Calculated properties

formula, symmetry, system, theory, remark, result
ordered inverse spinel zinc orthostannate, P4122, Co-for-Sn substitution (Co_Sn), r2SCAN, this charge state isn't settled, Bader charge on Co for defect charge state q = +3 1.55 e
CoCl2(10-14) with a single CoCl2 unit added, -, "added Co atom (originally bonded to 4 Cl) carrying 2 NMe3, 1.49 nm² surface cell", r2SCAN+rVV10, -, "Bader partial charge on the cobalt atom 1.17 e; net Bader charge of all ligands 0.27 e; Δz(Co), outward positive 1.64 angstrom; shortest bond distance from the Co atom to the surface 2.23 angstrom; remaining back-bond count of the Co atom to the surface 2"
ordered GeSe0.75S0.25, P-1, "Co at an interstitial site (Co_i), ordered alloy", r2SCAN+rVV10, -, Bader charge on Co for defect charge state q = +1 0.40 e; Bader charge on Co for defect charge state q = 0 0.25 e; Bader charge on Co for defect charge state q = -1 0.11 e
ZnInGaO4 (indium gallium zinc oxide), R3m, Co at an interstitial site (Co_i), r2SCAN, the guest may have taken a host atom's site; this charge state isn't settled, Bader charge on Co for defect charge state q = +4 1.73 e